With DFT (PBE), we obtain for a 2D sheet of HfZr3Sn4Se16 (remark: doubtful: it includes the strain energy of another functional's geometry) a mixing enthalpy ΔH_mix with respect to HfSnSe4 and ZrSnSe4 in the same 2D structure of -0.017 meV atom⁻¹.